Calculated properties

Crystal, Symmetry, Functional, Result
Cs₅As₂Cl₂, "Cmce, No. 64", r2SCAN+rVV10, me* along b 1.4 mₑ; effective electron mass in the c direction 1.4 mₑ
C₆H₁₂O₂N₂, "P1̄, No. 2", r2SCAN+rVV10, conduction-band effective mass at 15° from [11̄0] 0.69 mₑ; conduction-band effective mass at 12° from [111] 1.1 mₑ; conduction-band effective mass at 21° from [111̄] 4.5 mₑ
Ca₄YbO(BO₃)₃, "Cm, No. 8", r²SCAN, effective electron mass in the c direction 18 mₑ
Al₂GeCl₈, "C2/m, No. 12", r2SCAN+rVV10, conduction-band effective mass at 4° from [101̄] 1.1 mₑ; me* at 29° from the ab-plane normal 1.4 mₑ; me* along b 2.7 mₑ